Calculated properties

Compound; Case; Functional; Remark; ¹⁷O QCC (C_Q) [MHz]; Quadrupolar asymmetry parameter ηQ
amorphous InGaZnO4 of low density (4.75 g/cm³); "O atom (bonded to 3 In and 1 Zn; 3.91 Å from the defect) at interstitial H (charge -1; as H on metal; nearest metals Ga at 1.6 Å, In at 2.6 Å, Zn at 2.7 Å, In at 3.4 Å and Ga at 3.6 Å)"; r2SCAN meta-GGA; "such values missed their lab check; a learned potential made the glass; usually not the lowest form at this charge"; 1.47; 0.52